Rb5NaBi2 (space group P63/mmc) by r2SCAN+rVV10 => average net Bader charge per Rb atom 0.68 e, average net Bader charge per Na atom 0.68 e, average net Bader charge per Bi atom -2.03 e
Co6NiRh (space group No. 38) by r²SCAN => average net Bader charge per Co atom 0.11 e, average net Bader charge per Ni atom -0.13 e, average net Bader charge per Rh atom -0.53 e
Mg4Pt2AgAu (space group No. 166) by r²SCAN => average net Bader charge per Mg atom 1.62 e, average net Bader charge per Pt atom -2.05 e, average net Bader charge per Ag atom -0.86 e, average net Bader charge per Au atom -1.50 e
Zr10CuSn7 (space group P-31m) by r²SCAN => average net Bader charge per Zr atom 1.14 e, average net Bader charge per Cu atom -1.06 e, average net Bader charge per Sn atom -1.48 e